Computed values

* amorphous InGaZnO4 (a-InGaZnO4), O atom (bonded to 1 In and 2 Ga; to 1 In, 2 Ga and 1 Zn without the defect; 2.85 Å from the defect) at an O vacancy holding one H (charge -1; as H on metal; the missing O was bonded to 1 In, 1 Ga and 2 Zn; nearest metals Ga at 2.0 Å, In at 2.1 Å, Zn at 2.3 Å, Zn at 2.4 Å and In at 3.6 Å): r2SCAN (remark: such values missed their lab check; a learned potential made the glass; it may ionize in a larger cell; metals trap two of the electrons, and in HSE06 such forms are almost never as stable as charge +1) ¹⁷O QCC (C_Q) 5.19 MHz, asymmetry parameter η of the electric field gradient tensor 0.58